ScHfP2 (No. 166), (10-10) surface plane, 6.4 Å thick by r2SCAN -> specific surface energy 2.15 J m⁻²
WZnAl2 (No. 119), (100) surface plane, 5.5 Å thick by PBEsol -> specific surface energy 2.44 J m⁻²